Calculated properties

| Compound | Space group | Method | Result |
|---|---|---|---|
| Ag2 Au5 Cu2 | No. 12 | r²SCAN | imaginary dielectric function ε_2 (interband only) at 0.5 eV 83; imaginary dielectric function ε_2 (interband only) at 0.75 eV 33; imaginary dielectric function ε_2 (interband only) at 1 eV 12; imaginary dielectric function ε_2 (interband only) at 1.25 eV 7.4; imaginary dielectric function ε_2 (interband only) at 1.5 eV 5.6; imaginary dielectric function ε_2 (interband only) at 2 eV 6.5 |
| F4 Ga1 In1 | No. 63 | r2SCAN shifted to the HSE06 gap | long-wavelength index of refraction 1.75; electronic dielectric constant 3.07; n at 589 nm 1.82; zero-frequency electronic birefringence Δn(0) 0.117; 589 nm birefringence 0.168; Abbe number V_d 15 |
| Mn2S3 | R-3 | r²SCAN | DOS at the Fermi level 0.29 per eV per atom |
| Li3MnCr2Se6 | C2/m | r²SCAN | Mn 3d partial density of states at the Fermi level per eV per Mn atom 0.90; Cr 3d partial density of states at the Fermi level per eV per Cr atom 0.18; Se 4p partial density of states at the Fermi level per eV per Se atom 0.42 |
| Gd2Zr2O7 | Fd-3m | r²SCAN | m*_DOS (electrons) 0.79 m_0; effective density of states in the conduction band at room temperature 1.8e+19 cm^-3; ΔE to next CB (same spin) 0.83 eV; hole effective mass 1.6 m_0; density of states effective mass of holes 1.8 m_0; effective density of states at the valence band edge at room temperature 6.3e+19 cm^-3 |
| Cl2 I1 Mn1 Na1 | No. 11 | r2SCAN+U+rVV10 shifted to the HSE06 gap | long-wavelength index of refraction 1.72; electronic dielectric constant 2.96; n at 589 nm 1.76; zero-frequency electronic birefringence Δn(0) 0.071; 589 nm birefringence 0.083; Abbe number V_d 28 |
| Ga4 Hf2 Nb3 | No. 14 | r²SCAN | Hf 5d partial density of states at the Fermi level per eV per Hf atom 0.72; Nb 4d partial density of states at the Fermi level per eV per Nb atom 0.88; Ga 4s partial density of states at the Fermi level per eV per Ga atom 0.010; Ga 4p partial density of states at the Fermi level per eV per Ga atom 0.14 |
| low-temperature argyrodite Li₆AsS₅I | - | r²SCAN | barycentre of the filled part of the I 5p band referenced to the valence band edge E_v -1.14 eV |
| stannite Cu₂CoSnSe₄ | - | r²SCAN | mean atomic spin moment of cobalt including its induced spin density 2.89 Bohr magnetons |
| KCaAsO4 | Cmcm | r²SCAN | VB1–VB2 splitting 0.00 eV |
| Fe5 Ni6 V1 | No. 12 | r²SCAN | distance between nearest nickel atoms 2.49 Å; distance between nearest iron atoms 2.50 Å; nearest-neighbour bond length d(V–Fe) 2.50 Å |
| Al1 Sc3 Zn8 | No. 160 | r²SCAN | ΔH_f -0.29 eV atom⁻¹ |